Calculated properties

r2SCAN+rVV10 gives substitutional W on the Sb site (site 2 of 2) in hexagonal GeSb4Te7 (1 out of 16) a ΔE_sub of 1.49 eV.

PBEsol predicts that substitutional In on the Sc site in Sc4ZrN4 in I4/m, tetragonal (1 out of 16) has a ΔE_sub of 4.42 eV.

PBEsol gives Si substituting for C in V4Au2CN in P-3m1 (1 in 4) a ΔE_sub of 4.01 eV.

MS0 gives substitutional Br on the O site (site 3 of 4) in Ba4Zr3O10 in I4/mmm, tetragonal (1 out of 20) (remark: doubtful: it includes the strain energy of another functional's geometry) a ΔE_sub of 4.52 eV.

PBEsol predicts that substitutional F on the O site (site 3 of 4) in SrB4O7 in Pmn2_1, orthorhombic (1 out of 28) (remark: doubtful: the cell isn't fully relaxed) has a ΔE_sub of 3.99 eV.

SevenNet-0 (machine-learned potential) predicts that substitutional C on the N site (site 2 of 4) in ordered Ta0.25Nb1.75N in P3m1, trigonal (1 out of 16) has a ΔE_sub of 0.61 eV.

mBEEF predicts that substitutional Sb on the As site in ordered In0.25Ga0.75P0.75As0.25 in R3m, rhombohedral (1 out of 4) (remark: doubtful: it includes the strain energy of another functional's geometry) has a ΔE_sub of 1.12 eV.

HSE06 predicts that Hg substituting for In in Mg2InPN4 in Pmn21 (1 in 8) has a ΔE_sub of 3.46 eV.

PBEsol gives substitutional Pd on the Pt site (next to 3 Ca, 3 In, 1 La and 4 Pt) in CaLaPt4In2 in P-6m2, hexagonal (1 out of 16) a ΔE_sub of 0.06 eV.

LDA gives substitutional Pb on the Ca site in SrCaInN in Cmcm, orthorhombic (1 out of 8) (remark: doubtful: it includes the strain energy of another functional's geometry) a ΔE_sub of 1.85 eV.

r2SCAN+SOC gives substitutional Sn on the Al site in Fe4AlSi3 in P4/mmm, tetragonal (1 out of 4) a ΔE_sub of 3.01 eV.

SevenNet-l3i5 (machine-learned potential) gives substitutional Bi on the Sb site (next to 1 Al and 3 In) in ordered In0.5Al0.5P0.5Sb0.5 in P3m1, trigonal (1 out of 18) a ΔE_sub of 0.53 eV.

PET-OMAD-S (machine-learned potential) gives Ga substituting for As in Ti4As3 in I-43d (1 in 12) a ΔE_sub of 0.94 eV.

r2SCAN predicts that Ga substituting for Pt in IrCo2Pt in P4/nmm (1 in 8) has a ΔE_sub of -0.79 eV.

HSE06+D3(BJ) predicts that substitutional Br on the Se site in ordered Sb2SSe0.5Te1.5 in P1, triclinic (1 out of 4) (remark: doubtful) has a ΔE_sub of 0.13 eV.

r2SCAN gives substitutional Sn on the As site in AlAs in P4_2/mnm, tetragonal (1 out of 16) a ΔE_sub of 2.74 eV.